Simulation summary

With HSE06, we obtain for the N-decorated V_O near the interface of amorphous Al<sub>2</sub>O<sub>3</sub> on ZnO(11-20) (0.5 Å deep in ZnO, measured from interface 1) (remark: one site in one model; a metastable level; this method missed its lab check) a (+2/+1) charge transition level above the VBM of ZnO of 0.78 eV, a (+1/0) charge transition level above the VBM of ZnO of 1.00 eV and a (0/-1) charge transition level above the VBM of ZnO of 1.04 eV.